Computed values

[r²SCAN+rVV10] CsBH4 [F-43m], (110) surface, 12.8 Å film: surface energy = 0.25 J/m²
[r2SCAN] CuAlSSe [Cc, #9], P_S defect, 1 in every 10 substituted: substitution energy = 1.83 eV
[HSE06] (100) Mg2LaPt2 surface [I4/mmm, #139], thickness t = 4.1 Å: calculated band gap = 0.00 eV
[BLYP] Sr5IrSnN2 [P4/mmm, #123], neutral v_N defect, 36-atom supercell, elemental reference states (remark: not the ground state; doubtful: it includes the strain energy of another functional's geometry): formation energy = 2.55 eV
[LDA] Sc9In3N2 [P-3m1, #164], Pb_In defect (site 2 of 2), 1 in every 6 substituted (remark: doubtful: it includes the strain energy of another functional's geometry): substitution energy = 0.10 eV
[PET-OMat-S+D3(BJ) (machine-learned potential)] Hf2ZrSn2Se10 [P-3m1, #164], neutral Zr_Sn defect, 45-atom supercell, elemental reference states: formation energy = -2.32 eV
[r2SCAN] RbAlC2O6 [R-3, #148]: lattice constant a = 4.715 Å, lattice constant c = 18.98 Å
[PET-OMAD-S (machine-learned potential)] (11-20) Sr3Bi2 surface [P-3m1, #164], thickness t = 11.2 Å: surface energy = 0.47 J/m²
[HSE06] (110) Tl4ZrTe4 surface [C2/m, #12], thickness t = 12.1 Å: calculated smallest direct gap = 1.367 eV
[r2SCAN] (110) KInSe surface [Cmcm, #63], thickness t = 11.8 Å: ionization energy = 4.00 eV
[PBEsol] InGeS3, nanosheet: ionization energy = 5.61 eV
[AM05] Sc2Mn3Fe [P63/mmc]: density of states within about 0.4 eV of the Fermi level = 1.202 states/eV per atom, spin polarisation near the Fermi level = 3.52 %, largest spin moment on one atom = 1.228 μB
[EAM (force field)] Co4Ni [I4/m, #87]: shear modulus (Hill average) = 65.42 GPa, Young's modulus (Hill average) = 174.8 GPa, elastic constant C11 = 246.6 GPa, elastic constant C12 = 129.8 GPa, elastic constant C13 = 155.4 GPa, elastic constant C33 = 220.5 GPa
[PBEsol] Ba2Ti2O5 [P4/mmm], neutral He interstitial, 36-atom cell, from the pure elements: formation energy = 1.15 eV
[PET-MAD-S 1.6 (machine-learned potential)] PbGeSi3 [Imm2, #44]: volume = 24.4 Å³ per atom
[PBEsol] MgCd3SeTe3 [P3m1, #156]: elastic constant C13 = 29.30 GPa, elastic constant C33 = 68.48 GPa, elastic constant C44 = 10.85 GPa, Poisson's ratio (Hill average) = 0.359, longitudinal speed of sound in a polycrystal = 3.345 km/s, transverse speed of sound in a polycrystal = 1.569 km/s
[r2SCAN] Mg9LaGa3 [P-1, #2], In_Mg defect (12-fold site), 1 in every 18 substituted: lattice constant a = 5.709 Å, lattice constant b = 7.556 Å, lattice constant c = 7.619 Å, mean distance from the doped site to its 12 nearest neighbours = 3.137 Å, change in volume per atom = 0.363 %
[N12] Zr2TiSn2Se10 [C2/m, #12], nanosheet, N = 2 layers: calculated band gap = 0.22 eV
[PBEsol] (11-20) YScAu2Ge2 surface [P3m1, #156], thickness t = 6.5 Å: density of states within about 0.2 eV of the Fermi level = 0.682 states/eV per atom
[r2SCAN] CaBiO3 [R-3, #148]: shear modulus (Hill average) = 55.87 GPa, Young's modulus (Hill average) = 144.3 GPa, elastic constant C11 = 217.1 GPa, elastic constant C12 = 99.83 GPa, elastic constant C13 = 71.99 GPa, elastic constant C33 = 145.6 GPa
[HISS] AlBP2 [Pmn2_1, #31], neutral v_Al defect, simulation box of 32 atoms: calculated widest gap near the Fermi level = 1.046 eV, calculated gap between filled and empty levels = 1.046 eV, net spin moment of the cell = 1 μB, largest spin moment on one atom = 0.330 μB
[rVV10] TiS3 [Cmcm, #63], nanosheet, N = 3 layers: electron affinity = 5.24 eV
[MEAM (force field)] Mn3Co7 [P4/mmm, #123] (remark: not the ground state): volume = 11.3 Å³ per atom
[MACE-MPA-0 (machine-learned potential)] Hf6AuAs2 [P-62m], (10-10) surface, 19.3 Å film: surface energy = 1.36 J/m²